Calculated properties

* rutile GeO₂, N_O–N_O pair, charge -1, spin 1/2, about C1 symmetry, nucleus: Ge with 5 O at 1.87 to 1.93 Å and 1 N at 1.90 Å, 1.9 Å from the atom with the most spin: DD-PBE0 on HSE06 geometries (remark: the isotropic part lacks core polarization) ⁷³Ge Fermi contact hyperfine interaction 18.9 MHz, uniaxial part (A∥ − A_iso)/2 of the Ge-73 hyperfine tensor 0.47 MHz
* W–O bond cleavage in WO₂(OH)-OWO₂OH (a cluster model of WO₃) by F⁻ in aqueous solution, with 4 extra explicit water molecules and 1 M etchant, route where the new group first attaches to the metal: ωB97M-V/C-PCM//B3LYP-D4 (remark: this method missed its lab check; the change with temperature is unreliable; the metal has fewer neighbors than in many solids, so may react far more easily than its film; the metal may hold too few waters; ωB97M-V's barriers on metals are below measured ones; forms with a further bridge, which can be much lower, were left out) log10 of the pseudo-first-order Eyring rate constant per bond in s⁻¹ at 80 °C and 1 mol/L etchant 4.5
* the reaction Al(C2H5)2(acac)* → Al(C2H5)(acac)* + C2H5* on Al/Cu-terminated η2-CuAl(001) (axes b < c < a), acac: acetylacetonate: optB88-vdW//rev-vdW-DF2 (remark: the same calculation in rev-vdW-DF2 missed its lab check; the saddle has no imaginary mode on a rigid slab) forward activation barrier from the adsorbed reactant 0.60 eV, E_TS − E(gas-phase reactant) -1.91 eV
* an O vacancy near the interface of amorphous Al2O3 on monolayer WSe2, 5.5 Å into the amorphous Al2O3 from interface 2, at a site bonded to 3 Al: TASK (remark: one site in one model; includes a wider rearrangement of the stack; an unsure charge correction; a lower structure may be missing; the same calculation in HSE06 missed its lab check) effective correlation energy U (negative for negative-U behavior), charge state +1 -0.26 eV
* HfZrO₄ (hafnium zirconium oxide) (Pc, monoclinic), Hᵢ–Y_Zr pair, polar orthorhombic phase, Hf and Zr in alternate (001) planes, charge +1, spin 1/2, about C1 symmetry, nucleus: O with 2 Hf at 2.08 to 2.13 Å, 1 Zr at 2.21 Å and 1 Y at 3.02 Å, 2.72 Å from the atom with the most spin: r2SCAN on HSE06 geometries (remark: a lower, rearranged state exists; in a test radical the isotropic part was over 25% off the all-electron value) Fermi contact hyperfine coupling a_iso of ¹⁷O -11.1 MHz, anisotropic ¹⁷O hyperfine coupling constant b (A∥ = a + 2b) -10.7 MHz
* interfacial Bi in Mo(110)/bcc Ta(110) matched in a coincidence cell, most open Mo site substituted, 1 solute/0.63 nm², supercell of 9:8 surface cells, relative rotation 19.5°, strain in Ta 1.1% and 1.1%: r2SCAN (remark: not checked against measurements; an idealized interface, with no sites tried inside the Ta; an atom of the conductor has entered the other material) segregation energy from substitutional solution in bulk molybdenum (negative when the solute is bound) -0.30 eV
* a-InGaZnO₄, H atom (neighbours Ga at 1.73 Å (which has 4 O), In at 2.05 Å (4 O); nearest O at 2.45 and 2.50 Å) at an O vacancy holding one H (charge 0; as H on metal; the missing O was bonded to 1 In, 1 Ga and 1 Zn; nearest metals Ga at 1.9 Å, Zn at 1.9 Å, In at 2.5 Å, Ga at 2.6 Å and In at 2.9 Å): LAK on r2SCAN geometries (remark: not checked against measurements; a learned potential made the glass; it may ionize in a larger cell; this form is never the stable one in HSE06) isotropic hyperfine constant A_iso of ¹H 42.7 MHz, principal value of A(¹H) with the smallest magnitude 38.7 MHz, intermediate-magnitude principal value of the ¹H hyperfine tensor 40.6 MHz, principal value of A(¹H) with the largest magnitude 48.8 MHz
* H₂O* → OH* + H* on Rh(111) with 2.5 nm⁻² of preadsorbed N,N'-dimethylacetamidinate, 1.57 nm² cell, Me-amd: N,N'-dimethylacetamidinate: harmonic transition-state theory on r2SCAN+rVV10//rev-vdW-DF2 (remark: the same calculation in rev-vdW-DF2 missed its lab check on clean surfaces' barriers; any barrier to entering the layer is left out; the slab's lower magnetic state isn't used) log₁₀ of the reaction probability per gas-surface collision at 300 °C, without blocking by the layer -3.4